Q: What does r2SCAN meta-GGA give for K₂Cu₈S₇ [I4̄m2, #119]?
A: The magnetic moment per atom is 0.0 μ_B/atom.

Q: What does HSEsol give for TlSbP2S6 [P21]?
A: The magnetic moment per atom is 0.0 μ_B/atom.

Q: What does DFT (PBE) give for PrFe2SiC [Cmcm] (remark: 4f moments left out)?
A: The magnetic moment per atom is 0.0 μ_B/atom.

Q: What does r2SCAN meta-GGA give for copper aluminate spinel (remark: the magnetic order is undecided)?
A: The magnetic moment per atom is 0.0 μ_B/atom.

Task: estimate the r2SCAN meta-GGA result for BaIClF [I4/mmm, #139].
Answer: magnetic moment per atom 0.0 μ_B/atom

Q: What does r2SCAN meta-GGA give for Na₁₀Mn₁₃P₁₂ [P4mm, #99] (remark: the magnetic order is undecided)?
A: The magnetic moment per atom is 0.1 μ_B/atom.

Task: estimate the r2SCAN+rVV10 result for RbY₂SbSe₅ [Pm, #6].
Answer: magnetic moment per atom 0.0 μ_B/atom

Task: estimate the r2SCAN+rVV10 result for TiOF [P21/m].
Answer: magnetic moment per atom 0.0 μ_B/atom

Q: What does r2SCAN meta-GGA give for CsCuCdSe₂ [I4̄m2, #119]?
A: The magnetic moment per atom is 0.0 μ_B/atom.

Q: What does DFT (PBE) give for TiNb [Cmmm]?
A: The magnetic moment per atom is 0.0 μ_B/atom.

Task: estimate the DFT (PBE) result for Fe₂MoO₆ [I4/mmm, #139].
Answer: magnetic moment per atom 0.0 μ_B/atom

Q: What does r2SCAN+U give for CoFe₂CrO₆ [R3, #146]?
A: The magnetic moment per atom is 0.7 μ_B/atom.

Task: estimate the DFT (PBE) result for K2AgTaS4 [Fddd].
Answer: magnetic moment per atom 0.0 μ_B/atom

Task: estimate the r2SCAN meta-GGA result for Si₃As₂P [P2/m, #10].
Answer: magnetic moment per atom 0.0 μ_B/atom

Q: What does r2SCAN+rVV10 give for K3PdP2I [Cmcm]?
A: The magnetic moment per atom is 0.0 μ_B/atom.

Q: What does r2SCAN+D4 give for (C6O2Cl4)(Cl2) [C2/m]?
A: The magnetic moment per atom is 0.0 μ_B/atom.

Task: estimate the r2SCAN+U result for Li3Ni3FeO8 [C2/m].
Answer: magnetic moment per atom 0.2 μ_B/atom

Q: What does r2SCAN meta-GGA give for NaAlH4 [Cmcm]?
A: The magnetic moment per atom is 0.0 μ_B/atom.

Q: What does DFT (PBE) give for Ta₅PtB₃ [Cmcm, #63]?
A: The magnetic moment per atom is 0.0 μ_B/atom.

Q: What does r2SCAN meta-GGA give for LuZr₂Pt₂ [P4₂/mnm, #136]?
A: The magnetic moment per atom is 0.0 μ_B/atom.

Q: What does r2SCAN+rVV10 give for PdSi₂O₆ [C2/m, #12]?
A: The magnetic moment per atom is 0.0 μ_B/atom.

Q: What does DFT (PBE) give for Zn2Mn3O8 [R-3m]?
A: The magnetic moment per atom is 0.0 μ_B/atom.

Q: What does r2SCAN+rVV10 give for MgPdIn [I4mm, #107]?
A: The magnetic moment per atom is 0.0 μ_B/atom.

Task: estimate the r2SCAN+D3 result for BiSeCl [Pnma].
Answer: magnetic moment per atom 0.0 μ_B/atom